{"compound": "Ag", "space_group": "Cmmm", "method": "r²SCAN+rVV10", "formation energy [eV/atom]": 0.09}
{"compound": "ThMgO₃", "space_group": "Pnma", "method": "DFT-r2SCAN", "formation energy [eV/atom]": -3.58}
{"compound": "Al₃Y", "space_group": "P6₃/mmc", "method": "DFT-r2SCAN", "formation energy [eV/atom]": -0.40}
{"compound": "Sc₁₅Rb₇S₁₈", "space_group": "R3̄", "method": "DFT-PBEsol", "formation energy [eV/atom]": -1.70}
{"compound": "Mn2Co2NiGeSb", "space_group": "Pmn21", "method": "DFT-r2SCAN", "formation energy [eV/atom]": -0.26}
{"compound": "ZnSnB₂O₆", "space_group": "R3̄", "method": "r²SCAN+rVV10", "formation energy [eV/atom]": -2.25}
{"compound": "ordered K₀.₂₅Na₀.₇₅PdP₂", "space_group": "P1̄", "method": "DFT-r2SCAN", "formation energy [eV/atom]": -0.49}
{"compound": "W24N47Cl", "space_group": "C2", "method": "r²SCANh", "formation energy [eV/atom]": -0.24}
{"compound": "Mn2Co2Al", "space_group": "I4/mmm", "method": "DFT-r2SCAN", "formation energy [eV/atom]": -0.30}
{"compound": "BeCN₂", "space_group": "Fddd", "method": "DFT-r2SCAN", "formation energy [eV/atom]": -0.50}
{"compound": "WMgSiN₄", "space_group": "R3", "method": "DFT-r2SCAN", "formation energy [eV/atom]": -0.93}
{"compound": "Rb2Ba4Mn5TeO18", "space_group": "P-3m1", "method": "r²SCAN+U", "formation energy [eV/atom]": -2.23}
{"compound": "Mg₅Sc", "space_group": "P3̄m1", "method": "DFT-r2SCAN", "formation energy [eV/atom]": -0.01}
{"compound": "SnCd₂Mg₁₂Te₁₆", "space_group": "Imm2", "method": "r²SCAN+rVV10", "formation energy [eV/atom]": -0.85}
{"compound": "W5B2S", "space_group": "I4/mcm", "method": "DFT-r2SCAN", "formation energy [eV/atom]": 0.05}
{"compound": "ordered Ga₀.₅Al₁₅.₅Sb₁₉", "space_group": "R3", "method": "r²SCAN+rVV10", "formation energy [eV/atom]": -0.18}